NiCo2Ge2 in P3m1 was studied in PET-OMat-S (machine-learned potential), where its formation enthalpy equals -0.16 eV per atom.

TiIrMgAl in F4̄3m was studied in r²SCAN, where its formation enthalpy equals -0.75 eV per atom.